DFT results

[r²SCAN with semicore states] amorphous oxide of Ga and Zn in the atomic ratio 5:1, Ga atom (bonded to 4 O at 1.81 to 1.90 Å), defect-free, quenched sample 4 (remark: such values missed their lab check; a learned potential made the glass): ⁷¹Ga QCC (C_Q) = -20.6 MHz